Simulation summary

[PET-MAD-S 1.6 (machine-learned potential)] Zn2TeS (P-4m2): alloy formation enthalpy from the F-43m parent compounds ZnTe and ZnS = 65.29 meV per atom